DFT results

CdSb<sub>4</sub>Te<sub>4</sub> (#164)
functional: r2SCAN+rVV10
E<sub>form</sub>: -0.15 eV per atom

TiMn8Ir5 (Cmmm)
functional: r2SCAN meta-GGA
E<sub>form</sub>: -0.48 eV per atom

Gd2Mg2O5 (Pnma)
functional: r2SCAN meta-GGA
E<sub>form</sub>: -3.27 eV per atom

ScSnSbS<sub>5</sub> (#11)
functional: r2SCAN+rVV10
E<sub>form</sub>: -0.93 eV per atom

CuTiO3 (P1)
functional: r2SCAN+U
E<sub>form</sub>: -2.22 eV per atom

Nd2CoMnO6 (P21/c)
functional: r2SCAN+U
E<sub>form</sub>: -2.80 eV per atom

MgF2 (P-31m), no spin
functional: r2SCAN+rVV10
E<sub>form</sub>: -3.83 eV per atom
observed: MgF2 (P42/mnm): formation enthalpy = -1123.4 kJ/mol (298 K)

YTiN (#5)
functional: r2SCAN meta-GGA
E<sub>form</sub>: -1.32 eV per atom

B20 chromium monogermanide
functional: DFT (PBEsol)
E<sub>form</sub>: -0.05 eV per atom

Sc2WO5 (C2/m)
functional: r2SCAN meta-GGA
E<sub>form</sub>: -3.13 eV per atom

Li<sub>2</sub>CuScN<sub>2</sub> (#115)
functional: DFT (PBEsol)
E<sub>form</sub>: -0.61 eV per atom

V2MoS6 (R-3m)
functional: r2SCAN+rVV10
E<sub>form</sub>: -0.92 eV per atom

GeSb<sub>2</sub>Se<sub>6</sub> (#2)
functional: r2SCAN+rVV10
E<sub>form</sub>: -0.22 eV per atom

Ti<sub>2</sub>Mo<sub>3</sub>Al<sub>5</sub> (#12)
functional: r2SCAN meta-GGA
E<sub>form</sub>: -0.34 eV per atom

Y<sub>6</sub>Ni<sub>2</sub>Ag (#71)
functional: r2SCAN meta-GGA
E<sub>form</sub>: -0.24 eV per atom

GdCu<sub>3</sub>O<sub>3</sub> (#13)
functional: r2SCAN meta-GGA
E<sub>form</sub>: -1.62 eV per atom

Ti<sub>3</sub>PtP<sub>2</sub> (#63)
functional: r2SCAN+rVV10
E<sub>form</sub>: -1.17 eV per atom

Ti<sub>3</sub>VN<sub>4</sub> (#139)
functional: r2SCAN meta-GGA
E<sub>form</sub>: -1.78 eV per atom

MnBe3 (P4/mmm)
functional: r2SCAN meta-GGA
E<sub>form</sub>: -0.11 eV per atom

LiAg<sub>2</sub>F<sub>6</sub> (#7)
functional: r2SCAN meta-GGA
E<sub>form</sub>: -1.65 eV per atom

TmFe4Al8 (I4/mmm)
functional: r2SCAN meta-GGA
E<sub>form</sub>: -0.38 eV per atom

In<sub>2</sub>B (#63)
functional: r2SCAN meta-GGA
E<sub>form</sub>: 0.24 eV per atom

TiNbVSn (#47)
functional: r2SCAN meta-GGA
E<sub>form</sub>: -0.21 eV per atom

VCr2C (Cmcm)
functional: r2SCAN meta-GGA
E<sub>form</sub>: -0.10 eV per atom

IrTaNbO<sub>7</sub> (#33)
functional: r2SCAN+rVV10
E<sub>form</sub>: -2.33 eV per atom

Ca<sub>3</sub>CTe (#12)
functional: r2SCAN meta-GGA
E<sub>form</sub>: -0.69 eV per atom

perovskite barium zirconium trisulfide (#62)
functional: r2SCAN meta-GGA
E<sub>form</sub>: -2.14 eV per atom

AlCrO<sub>4</sub>F (#160)
functional: r2SCAN+rVV10
E<sub>form</sub>: -2.43 eV per atom

TaMnFe<sub>3</sub>Ge (#186)
functional: r2SCAN+rVV10
E<sub>form</sub>: -0.21 eV per atom

YFeInGaN4 (P2_1, #4)
functional: r2SCAN meta-GGA
E<sub>form</sub>: -0.61 eV per atom

AcCrGe<sub>3</sub> (#194)
functional: r2SCAN meta-GGA
E<sub>form</sub>: -0.43 eV per atom

ThCuAsSe (#14)
functional: r2SCAN meta-GGA
E<sub>form</sub>: -1.21 eV per atom